AlF3 in amorphous form, ligand transfer F* + Hhfac → hfac* + HF, which hands hfac to a top Al atom (originally bonded to 5 F), 1.39 nm² supercell by transition-state theory on rev-vdW-DF2//r2SCAN+rVV10 (remark: r2SCAN+rVV10 missed its lab check on barriers; a higher saddle may lie on the way; a lower path may exist; one site of one small amorphous model; the barrier may be largely the molecule's release from another site; the products lie above the transition state) => log10 of the rate constant of crossing the barrier in s⁻¹ (from the adsorbed state, 150 °C) -6.0, log10 of the rate constant of crossing the barrier in s⁻¹ (from the adsorbed state, 250 °C) -2.3, log10 of the rate constant of crossing the barrier in s⁻¹ (from the adsorbed state, 350 °C) 0.3
low-density a-InGaZnO4 model with ρ = 5.53 g·cm⁻³, In atom (bonded to 6 O; 3.96 Å from the defect) at an O vacancy holding one H (charge -1; as H on metal; the missing O was bonded to 1 In and 2 Zn; nearest metals Zn at 1.2 Å, In at 1.9 Å, Zn at 2.1 Å, Ga at 3.1 Å and Zn at 3.7 Å) by LAK on r2SCAN geometries (remark: such values missed their lab check, which had only other elements; a learned potential made the glass; metals trap two of the electrons, and in HSE06 such forms are almost never as stable as charge +1; includes a lasting rearrangement of the glass) => quadrupole coupling C_Q of ¹¹⁵In 110 MHz
Si0.5Ge0.5(100) 2×1 with a single H bonded to each dimer atom, etch step (*Ge)SiH3 + H(g) → *Ge• + SiH4(g) (H• breaking the last Si-Ge back bond, from the Si side; once the site has reacted with 2 H2), starting geometry around one Si atom: Si-H bonds of 1.48, 1.48 and 1.49 Å, Si-Ge bond of 2.39 Å, in a cell of 1.22 nm² by HSE06-D3(BJ)//r2SCAN+rVV10 (remark: not checked against measurements; its electronic state is in doubt; one random arrangement of the alloy) => reaction energy (from the separated reactants to the adsorbed products, before desorption) -1.67 eV, desorption energy of the gaseous product 0.36 eV
β-Si3N4(0001) surface with 6.0 NH2 and 6.0 NH groups per nm², N atom (in ClH3NSi; bonded to 2 H and Si; accepting an H bond from N) of the adsorbed product of the step N-SiHCl2* + NH3 → N-SiHCl(NH2)* + HCl (earlier: SiHCl3 binds at N-H and loses Cl as HCl), surface coverage 0.67 nm⁻² by r2SCAN ΔSCF on r2SCAN+rVV10 geometries (remark: not checked against measurements; the product may have lower forms) => core-level N 1s binding-energy shift (relative to N bonded to 3 H in gaseous NH3) -2.13 eV, initial-state part of the N 1s shift (relative to N bonded to 3 H in gaseous NH3) -0.08 eV, final-state (screening) part of the N 1s shift (relative to N bonded to 3 H in gaseous NH3) -2.05 eV
gaseous RuBr(CO)2, name: bromodicarbonylruthenium by ωB97M-V without VV10//ωB97X-D3(BJ) => dipole moment 2.57 D
gold (Au) in Fm-3m, #225, suspended 0.87 nm diameter [100]-oriented nanowire, 14 atoms per period by PBEsol on rescaled r2SCAN geometries (remark: not checked against measurements; partly reconstructed from the ideal cut) => excess energy over the bulk crystal (0 K) 0.672 eV/atom, excess energy per nominal surface area (0 K) 1.36 J/m²
4H-silicon carbide, substitutional Zn impurity at the C site (ZnC), Wyckoff 2b site, 4-fold coordinated by Si, mean neighbour distance 1.88 Å by hybrid DFT (HSE06) => distance from the Zn atom to its nearest neighbour, Si (charge -2) 2.10 Å, displacement of the Zn atom from the lattice site (charge -2) 0.01 Å
cyclo[CH2CH2CH2CH2CH]* + * → cyclo[CH2CH2CH2CHCH]* + H* on Al3Sc(111) (Al/Sc-terminated) by rev-vdW-DF2 (remark: this method missed its lab check) => activation barrier from the adsorbed reactant 0.64 eV
the aqueous conversion of [Cu(C2H6O7P2)(H2O)3] (square pyramidal, doublet, ligand bound by 2 phosphoryl O, protonated at alcohol O and phosphoryl O ×2) to [Cu(C2H6O7P2)(H2O)4] (square pyramidal, doublet, ligand bound by 1 phosphoryl O, protonated at alcohol O and phosphoryl O ×2), balanced by liquid water; ligand, in any protonation state: 1-hydroxyethane-1,1-diphosphonate by PBE0-D3(BJ)/SMD//B3LYP-D4 with no outer waters (remark: not checked against measurements) => standard Gibbs energy change at 25 °C 11.1 kJ/mol
vacuum-separated HfO2 (101) slab containing 4 cation planes and constructed from the non-centrosymmetric orthorhombic structure (space group Pca2_1), P ∥ c, OH⁻(ads) on the P+ face and H⁺(ads) on the P− face, 1 of each per 36 Å² cell by r2SCAN+rVV10 (remark: not checked against measurements) => mean cation Bader charge in cation layer 1 (counted from the polarization's positive face) 2.60 e, mean cation Bader charge in cation layer 2 (counted from the polarization's positive face) 2.65 e, mean cation Bader charge in cation layer 3 (counted from the polarization's positive face) 2.66 e, mean cation Bader charge in cation layer 4 (counted from the polarization's positive face) 2.60 e
CCCHO adsorbed on Mo(321) by rev-vdW-DF2 => net Bader charge on the adsorbate -2.06 e, work function change on adsorption (one adsorbate per 1.11 nm²) 0.05 eV, highest harmonic wavenumber of the adsorbate 3056 cm-1
the reaction NH3* → NH2* + H* on Rh(111) precovered with 4.0 Cl per nm², 1.01 nm² cell by harmonic transition-state theory on rev-vdW-DF2 (remark: this method missed its lab check on clean surfaces' barriers) => log10 of the forward rate constant in s⁻¹ (200 °C) -1.4, log10 of the forward rate constant in s⁻¹ (300 °C) 1.1, log10 of the forward rate constant in s⁻¹ (400 °C) 2.8, log10 of the backward rate constant in s⁻¹ (300 °C, per site at unit coverages) 4.5, log10 of the reaction probability per collision from the gas (300 °C, if the layer doesn't block it) -5.6